First-principles data

compound, space group, case, method, remark, result
Sr2Zr2Sb2OF2, "I4/mmm, No. 139", "(1 0 0) facet, thickness t = 4.3 Å", BLYP, -, density of states within about 0.2 eV of the Fermi level 0.425 states/eV per atom
La3NiIn3Ge2, P-62m, "(10-10) surface, 12.9 Å film", optPBE-vdW, -, density of states within about 0.2 eV of the Fermi level 0.589 states/eV per atom
TiAl, R-3m, "(10-11) surface, 10.0 Å film", GGA-PBEsol, -, density of states within about 0.2 eV of the Fermi level 0.982 states/eV per atom
Au3Ag4, "Immm, No. 71", -, GGA-PBEsol, -, density of states within about 0.2 eV of the Fermi level 0.267 states/eV per atom; shear modulus (Hill average) 35.10 GPa; Young's modulus (Hill average) 97.32 GPa; Poisson's ratio (Hill average) 0.387; longitudinal speed of sound in a polycrystal 3.620 km/s; transverse speed of sound in a polycrystal 1.557 km/s
Nb3Ru, "Immm, No. 71", "(1 0 0) facet, thickness t = 9.6 Å", HSE, -, density of states within about 0.2 eV of the Fermi level 0.695 states/eV per atom
AgCu2Al4, "R-3m, No. 166", -, HSE, -, density of states within about 0.2 eV of the Fermi level 0.236 states/eV per atom
MgPd2, Pnma, "(100) surface, 10.9 Å film", r²SCAN+SOC, -, density of states within about 0.2 eV of the Fermi level 0.375 states/eV per atom
Mg3La2Zn3, R3m, "(11-20) surface, 10.0 Å film", WC, -, density of states within about 0.2 eV of the Fermi level 0.598 states/eV per atom
RuCoAl, "Cmcm, No. 63", "(0 0 1) facet, thickness t = 4.2 Å", DFT-LDA, -, density of states within about 0.2 eV of the Fermi level 1.694 states/eV per atom; spin polarisation near the Fermi level 3.29 %; largest spin moment on one atom 1.193 μB
AgSnBi, I4mm, -, OFR2, -, density of states within about 0.2 eV of the Fermi level 0.428 states/eV per atom; mean Fermi velocity 8.594 10⁵ m/s
SrCuBi, "R3m, No. 160", -, SOGGA, -, density of states within about 0.2 eV of the Fermi level 0.185 states/eV per atom
SrAu2Cu, "R-3m, No. 166", -, PBEsol+D3(BJ), -, density of states within about 0.2 eV of the Fermi level 0.281 states/eV per atom; mean Fermi velocity 7.839 10⁵ m/s
BaRh2In, -, "(10-10)-oriented film, ~12 Å thick, indexed on the ordered crystal's axes, outermost Rh replaced by Cu", HSE12, -, density of states within about 0.2 eV of the Fermi level 0.602 states/eV per atom
SrAu2AgAl2, -, "(11-20) film, about 9 Å thick, with Li for the outermost Ag", mBEEF, doubtful, density of states within about 0.2 eV of the Fermi level 0.556 states/eV per atom
TiCo2Si, -, "(110)-oriented film, t ≈ 8 Å, outermost Co atoms replaced with Ni", HSEsol, -, density of states within about 0.2 eV of the Fermi level 0.151 states/eV per atom; spin polarisation near the Fermi level 39.99 %
HfTi3As2P2, "P3m1, No. 156", "(11-20) facet, thickness t = 5.3 Å", GGA-PBEsol, -, density of states within about 0.2 eV of the Fermi level 0.522 states/eV per atom
SrAgAl2Si, "Imm2, No. 44", "(0 1 0) facet, thickness t = 6.6 Å", HSE, -, density of states within about 0.2 eV of the Fermi level 0.312 states/eV per atom
PdGeSe4, P2/m, -, HSE12s, -, density of states within about 0.2 eV of the Fermi level 0.131 states/eV per atom
Sc4Ir3, "R-3m, No. 166", -, r²SCAN+SOC, -, density of states within about 0.2 eV of the Fermi level 0.545 states/eV per atom
La8PtAu2, C2/m, "(110) surface, 15.0 Å film", BLYP, -, density of states within about 0.2 eV of the Fermi level 1.296 states/eV per atom
NbNi2Al, "P4/mmm, No. 123", -, HSE, -, density of states within about 0.2 eV of the Fermi level 0.493 states/eV per atom; mean Fermi velocity 5.740 10⁵ m/s
SrCuGaN, "P4/nmm, No. 129", "(1 0 0) facet, thickness t = 3.7 Å", rev-vdW-DF2, doubtful, density of states within about 0.2 eV of the Fermi level 0.293 states/eV per atom
Mg5Rh4Pt, P4/mmm, -, OFR2, -, density of states within about 0.2 eV of the Fermi level 0.511 states/eV per atom
Nb3WCN3, P3m1, "(11-20) surface, 7.3 Å film", vdW-DF, -, density of states within about 0.2 eV of the Fermi level 0.557 states/eV per atom
Pd8Zn2Sb, "C2/m, No. 12", "(1 1 0) facet, thickness t = 3.9 Å", optPBE-vdW, doubtful, density of states within about 0.2 eV of the Fermi level 0.531 states/eV per atom
BaMgAl2Si, "Imm2, No. 44", "(1 0 0) facet, thickness t = 9.0 Å", rev-vdW-DF2, -, density of states within about 0.2 eV of the Fermi level 0.311 states/eV per atom
Ca4RhAu3, R-3m, -, N12, -, density of states within about 0.2 eV of the Fermi level 0.479 states/eV per atom
LaRhGe, "C2/m, No. 12", "(1 1 0) facet, thickness t = 8.2 Å", DFT-LDA, -, density of states within about 0.2 eV of the Fermi level 0.884 states/eV per atom
Hf6CN5, "Cmmm, No. 65", "(0 1 0) facet, thickness t = 6.8 Å", r²SCAN, doubtful, density of states within about 0.2 eV of the Fermi level 0.192 states/eV per atom
Ta2Mo5, I4/mmm, "(101) surface, 9.4 Å film", r²SCAN, -, density of states within about 0.2 eV of the Fermi level 0.967 states/eV per atom
Pd3Au, "I4/mmm, No. 139", -, HSE, -, density of states within about 0.2 eV of the Fermi level 1.037 states/eV per atom; mean Fermi velocity 3.227 10⁵ m/s
InSn3Bi, P21/m, "(100) surface, 7.7 Å film", GGA-PBEsol, doubtful, density of states within about 0.2 eV of the Fermi level 0.501 states/eV per atom